First-principles data

Formula	Symmetry	Functional	Result
LiY5Se8	F-43m, no. 216	r²SCAN + spin-orbit coupling	valence split off energy 0.35 eV; valence spin splitting 0.00 meV; conduction spin splitting 0.00 meV
polarite (Pd2PbBi)	-	r²SCAN	mean Bader basin volume (Pd) 19.0 Å³; mean Bader basin volume (Pb) 22.6 Å³; mean Bader basin volume (Bi) 24.0 Å³
Tl2(SeH)I	P21/m, no. 11	r²SCAN+rVV10 shifted to the HSE06 gap	calculated onset above band gap 0.05 eV; onset of direct absorption at 10 per μm 2.76 eV; direct absorption at 589 nm 0.00 per μm; efficiency of an ideal solar cell 0.5 μm thick by direct absorption 18.8 %
Cu2ZrGa	Fm-3m, no. 225	r²SCAN	unscreened plasma energy of free electrons 5.55 eV; lowest plasmon 14.95 eV; interband onset 0.65 eV; sunlight absorbed by an opaque piece 50 %; daylight through a 10 nm film 30 %; mean interband ε2 from 800 to 2500 nm 7.0
Cs2PtF6	P-3m1, no. 164	r²SCAN	field gradient Vzz (Cs) 2.13 ×10²¹ V/m²; field gradient's asymmetry (Cs) 0.00; quadrupole coupling size (Cs) 0.177 MHz; highest NQR line (Cs) 0.038 MHz; field gradient Vzz (F) 21.4 ×10²¹ V/m²; field gradient's asymmetry (F) 0.04
Sc6C2PS3	C2/m	r²SCAN	elastic constant (C44) 87.2 GPa; elastic constant (C55) 89.0 GPa; elastic constant (C66) 90.0 GPa; elastic constant (C15) -12.1 GPa; elastic constant (C25) 13.1 GPa; elastic constant (C35) 0.2 GPa
YBi	P63/mmc, no. 194	r²SCAN+rVV10	electrons per atom (filled shells, Y 4d) 1.9; electrons per atom (filled shells, Bi 6s) 1.6; band centre from the Fermi level (filled shells, Bi 6s) -10.80 eV; electrons per atom (filled shells, Bi 6p) 3.9; band centre from the Fermi level (filled shells, Bi 6p) -2.28 eV
YMnO4	I41/amd, no. 141	r²SCAN+U	magnetic moment 0.00 μB/atom
Ca2CoNb2O8	C2/c, no. 15	r²SCAN+U	mean Bader basin volume (Ca) 11.3 Å³; mean Bader basin volume (Co) 9.8 Å³; mean Bader basin volume (Nb) 9.6 Å³; mean Bader basin volume (O) 13.4 Å³
CeCo9Si4	I4/mcm, no. 140	r²SCAN	nearest neighbours (Co–Co) 2.26 Å; nearest neighbours (Co–Si) 2.30 Å; nearest neighbours (Ce–Co) 3.12 Å
Sr4PdO6	R-3c, no. 167	r²SCAN shifted to the HSE06 gap	refractive index at long wavelengths 2.11; electronic permittivity 4.44; refractive index at 589 nm 2.20; birefringence at long wavelengths 0.026; birefringence at 589 nm 0.028; Abbe number 16
Li2MgGeS4	Pmn21	r²SCAN shifted to the HSE06 gap	refractive index at long wavelengths 2.05; electronic permittivity 4.21; refractive index at 589 nm 2.12; birefringence at long wavelengths 0.014; birefringence at 589 nm 0.015; Abbe number 23